Computed values

- CrSnO(BO₃) (Pnma): r²SCAN+U Cr 3d electron count per atom (filled states) 4.1, barycentre of the filled part of the Cr 3d band referenced to the valence band edge Ev -2.83 eV, Sn 5s electron count per atom (filled states) 1.6, barycentre of the filled part of the Sn 5s band referenced to the valence band edge Ev -4.27 eV, Sn 5p electron count per atom (filled states) 1.2, barycentre of the filled part of the Sn 5p band referenced to the valence band edge Ev -3.37 eV
- RbBeScSe3 (Cmcm): r²SCAN+rVV10 Rb 4p electron count per atom (filled states) 6.0, barycentre of the filled part of the Rb 4p band referenced to the valence band edge Ev -10.74 eV, Sc 3d electron count per atom (filled states) 1.6, Se 4p electron count per atom (filled states) 4.7, barycentre of the filled part of the Se 4p band referenced to the valence band edge Ev -2.23 eV
- Co3Ru (P-6m2): DFT-r2SCAN Co 3d electron count per atom (filled states) 7.7, Co 3d-band center vs. EF (occupied states) -2.65 eV, Ru 4d electron count per atom (filled states) 7.3, Ru 4d-band center vs. EF (occupied states) -3.39 eV
- ZnTe (P4₂/mnm): r²SCAN+rVV10 Zn 3d electron count per atom (filled states) 10, barycentre of the filled part of the Zn 3d band referenced to the valence band edge Ev -6.89 eV, Te 5s electron count per atom (filled states) 1.9, barycentre of the filled part of the Te 5s band referenced to the valence band edge Ev -11.12 eV, Te 5p electron count per atom (filled states) 5.1, barycentre of the filled part of the Te 5p band referenced to the valence band edge Ev -2.37 eV
- YAgBi2 (P4/nmm): r²SCAN+rVV10 Bi 6p electron count per atom (filled states) 3.6, Bi 6p-band center vs. EF (occupied states) -2.85 eV
- Ti₃Fe₂ (P4/mmm): DFT-r2SCAN Ti 3d electron count per atom (filled states) 2.9, Ti 3d-band center vs. EF (occupied states) -1.92 eV, Fe 3d electron count per atom (filled states) 7.0, Fe 3d-band center vs. EF (occupied states) -1.97 eV
- HfPdAg (C2/m): DFT-r2SCAN Hf 5d electron count per atom (filled states) 3.0, Hf 5d-band center vs. EF (occupied states) -2.70 eV, Pd 4d electron count per atom (filled states) 9.2, Pd 4d-band center vs. EF (occupied states) -3.63 eV, Ag 4d electron count per atom (filled states) 9.7, Ag 4d-band center vs. EF (occupied states) -5.49 eV
- Pb₂I₃Cl (P-3m1): r²SCAN+rVV10 Pb 6s electron count per atom (filled states) 2.0, barycentre of the filled part of the Pb 6s band referenced to the valence band edge Ev -6.81 eV, Pb 6p electron count per atom (filled states) 1.5, I 5p electron count per atom (filled states) 5.3, barycentre of the filled part of the I 5p band referenced to the valence band edge Ev -1.48 eV, Cl 3p electron count per atom (filled states) 5.5
- Tb₃Au₃Ga₈ (Immm): DFT-r2SCAN Ga 4p electron count per atom (filled states) 2.3, Ga 4p-band center vs. EF (occupied states) -4.10 eV
- Hf₂FePd₉ (P4/mmm): DFT-r2SCAN Hf 5d electron count per atom (filled states) 2.7, Hf 5d-band center vs. EF (occupied states) -3.29 eV, Fe 3d electron count per atom (filled states) 6.3, Fe 3d-band center vs. EF (occupied states) -4.19 eV, Pd 4d electron count per atom (filled states) 9.3, Pd 4d-band center vs. EF (occupied states) -3.10 eV
- Rh₂Zn₂Ge (P4/mbm): DFT-r2SCAN Ge 4p electron count per atom (filled states) 2.9, Ge 4p-band center vs. EF (occupied states) -4.50 eV
- Ga₂SnBi (P2₁/m): r²SCAN+rVV10 Sn 5p electron count per atom (filled states) 2.3, Sn 5p-band center vs. EF (occupied states) -3.15 eV, Bi 6s electron count per atom (filled states) 1.8, Bi 6s-band center vs. EF (occupied states) -10.78 eV, Bi 6p electron count per atom (filled states) 3.0, Bi 6p-band center vs. EF (occupied states) -2.81 eV